Fe, film, in (110) orientation,, ~11 Å thick, outermost Fe replaced by Pd / DFT-PBEsol (remark: doubtful) / magnetic moment per atom 0.69 μB per atom
IrNi2Au (Pmmm), (110) surface, 4.3 Å film / DFT-PBEsol / magnetic moment per atom 0.58 μB per atom
monoclinic PdNi5(100) surface (No. 12), 11.3 Å thick film / DFT-PBEsol / magnetic moment per atom 0.63 μB per atom
hexagonal FePd(11-20) surface (No. 187), 8.2 Å thick film / DFT-PBE / magnetic moment per atom 1.68 μB per atom
FeCo3, (001) film, about 8 Å thick ({111} on the underlying cubic axes), with Mn for the outermost Fe / DFT-PBE / magnetic moment per atom 1.89 μB per atom
rhombohedral Gd2O3 (No. 167) / DFT-PBEsol / magnetic moment per atom 2.80 μB per atom
Ti3O5 (Cmcm), (001) surface, 14.9 Å film / DFT-r2SCAN / magnetic moment per atom 0.10 μB per atom
Cu3Au-type PtNi3 / DFT-PBE / magnetic moment per atom 0.56 μB per atom [experiment: saturation moment per atom 0.415 μB (Cu3Au type, 0 K, ordered state)]